DFT results

Within DFT (r2SCAN), MoCoGe in P63mc (at 6 GPa) is found to have a density of 9.615 g/cm^3, a mean NN distance of 2.418 Å and a shortest Mo nearest-neighbor distance of 2.524 Å.